According to r²SCAN, Ca2LiO2Br (R-3m) has an electron effective mass m* of 0.54 m_0.
According to WC, Cs2K3NaH4Br2 (Amm2) has an electron effective mass m* of 0.52 m_0.
According to PBEsol, AuCu2VSe4 (No. 111) has an electron effective mass m* of 1.36 m_0.
At the PBEsol level, CaAuO2 (No. 12) shows an electron effective mass m* of 0.35 m_0.
According to vdW-DF, Mg2Pb4Se5Te (P3m1) has an electron effective mass m* of 0.56 m_0.
According to r²SCAN, LuMoN3 (No. 63) has an electron effective mass m* of 0.85 m_0.
At the HSE06 level, Zn2PbGeP4 (No. 82) (remark: doubtful) shows an electron effective mass m* of 0.34 m_0.
According to SOGGA11, Ga3Al2As4Sb (No. 44) has an electron effective mass m* of 0.10 m_0.
At the MS0 level, GeSn2SiO8 (No. 35) shows an electron effective mass m* of 0.25 m_0.
According to PBEsol, Lu4N2O3 (No. 12) has an electron effective mass m* of 0.82 m_0.
At the r²SCAN level, In2Al2PSb2As (No. 25) (remark: doubtful) shows an electron effective mass m* of 0.15 m_0.
According to PBEsol, Ca3SeTe2 (No. 71) (remark: doubtful) has an electron effective mass m* of 0.36 m_0.
According to PBEsol, Cu2HgSiSeS3 (No. 8) has an electron effective mass m* of 0.10 m_0.
At the HSE06 level, LiScAuAl (No. 216) shows an electron effective mass m* of 0.66 m_0.
At the PBEsol level, NaPt2Se3 (No. 166) shows an electron effective mass m* of 0.28 m_0.
At the HSEsol level, Hg3In3As2PSe3 (No. 8) shows an electron effective mass m* of 0.03 m_0.
At the r²SCAN level, AgCdAsS4 (No. 82) shows an electron effective mass m* of 0.26 m_0.
At the OFR2 level, Lu2Sc2N2O3 (No. 8) shows an electron effective mass m* of 1.04 m_0.
According to LDA, CsRbTeF6 (No. 143) (remark: doubtful) has an electron effective mass m* of 4.10 m_0.
At the r²SCAN level, Ba2ScTaO6 (No. 123) shows an electron effective mass m* of 0.63 m_0.
At the r²SCAN+D3(BJ) level, Sc2Br4ICl (No. 8) shows an electron effective mass m* of 1.44 m_0.
At the SCAN level, BaAs2Te4 (No. 166) shows an electron effective mass m* of 0.12 m_0.
According to r²SCAN+SOC, Ca3Zn3BiAs2H3 (No. 146) has an electron effective mass m* of 0.30 m_0.
According to PBEsol, PbMgC2O6 (No. 148) (remark: doubtful) has an electron effective mass m* of 1.26 m_0.
At the PBEsol level, Ga4AlP2As3 (No. 160) shows an electron effective mass m* of 0.07 m_0.
At the r²SCAN level, Mg4SiGeO8 (P3m1) shows an electron effective mass m* of 0.43 m_0.
At the r²SCAN level, In2Ga2S2TeSe (No. 6) (remark: doubtful: it relaxed to a cell whose proportions differ from the given one's by over 8%) shows an electron effective mass m* of 0.35 m_0.
According to PBEsol+U, LaLuCu2O2Te2 (P4mm) has an electron effective mass m* of 1.60 m_0.
At the LDA level, KTiF5 (No. 71) (remark: doubtful) shows an electron effective mass m* of 3.28 m_0.
At the r²SCAN level, Al2SbAs (P-4m2) (1 + 1 superlattice) shows an electron effective mass m* of 0.19 m_0.
At the r²SCAN level, Rb4Ta3NbO12 (No. 229) shows an electron effective mass m* of 0.43 m_0.
At the PBEsol level, BeZnS2 (No. 115) shows an electron effective mass m* of 0.41 m_0.